monoclinic ZrO$_{2}$($\bar{1}$11) hydroxylated to 4.5 bridged OH groups/nm², intact adsorbed tricarbonyl(1,3-cyclohexadiene)ruthenium, adsorption density 0.75 nm⁻² / r²SCAN on r²SCAN+rVV10 geometries / shift of the vacuum level by the adsorbate (relative to the adsorbate-free surface): -0.38 eV
hydroxylated ($\bar{1}$11) face of monoclinic-phase HfO$_{2}$ bearing 2.3 terminal and 2.3 bridging OH groups per square nanometer, adsorbed product of the step O-Ta(NMe2)4* + H2O → O-Ta(NMe2)3(OH)* + HNMe2 (earlier: Ta(NMe2)5 binds at O-H and loses NMe2 as HNMe2), adsorption density 0.76 nm⁻² / r²SCAN on r²SCAN+rVV10 geometries (remark: the product may have lower forms) / shift of the vacuum level by the adsorbate (relative to the adsorbate-free surface): -0.77 eV